Simulation summary

Formula	Symmetry	Case	Theory	Remark	Result
ZrTa₂WC₄	I4̄m2, #119	-	BEEF-vdW	-	density of states within about 0.2 eV of the Fermi level 0.352 states/eV per atom
TiTa (0 1 0)	Cmmm, #65	8.0 Å thick film	HSE06	doubtful: it includes the strain energy of another functional's geometry	surface energy 1.55 J/m2
Al₅NAs₄ (0 1 0)	Cm, #8	5.8 Å thick film	HSE06	-	surface energy 0.77 J/m2
CrV2MoN4	P3m1	(11-20) surface, 4.1 Å film	r2SCAN	-	work function 4.07 eV
Sr₃Al₂O₆	I4/mmm, #139	-	PBEsol+D3(BJ)	-	mean electron effective mass 0.54 m_e
Nb₂Pt₉Al	P4/mmm, #123	Zn incorporated on the Pt sublattice (Zn_Pt) (site 3 of 4), 1-in-18 replacement	r2SCAN	-	substitution energy 1.07 eV
Bi2SSeI2	Pm	-	r2SCAN+D3(BJ)	-	volume 35.5 Å³/atom
FeCo4Pt5	Pmmm	neutral Pt vacancy (site 2 of 3), 40-atom cell	r2SCAN	-	mean outward shift of the defect site's first shell of neighbours -0.060 Å; largest shift of a host atom 0.084 Å
BiSb5Se2Te7	P3m1	neutral Sb vacancy (site 5 of 5), 45-atom cell, from the pure elements	BEEF-vdW	doubtful: it includes the strain energy of another functional's geometry	formation energy 1.24 eV
SnPbGe₆Se₆Te₂	Pm, #6	-	PBEsol	-	formation energy -0.25 eV/atom
ordered Mg₀.₅Cd₀.₅S	P4̄m2, #115	-	PBEsol0	-	shear modulus (Hill average) 19.33 GPa; Young's modulus (Hill average) 52.69 GPa; energy of mixing from CdS and MgS in the F-43m structure -0.787 meV/atom; Poisson's ratio (Hill average) 0.363; longitudinal speed of sound in a polycrystal 5.017 km/s; transverse speed of sound in a polycrystal 2.328 km/s
Zr₃TaSe₈	R3̄m, #166	sheet, 2L	r2SCAN+D3(BJ)	-	work function 5.09 eV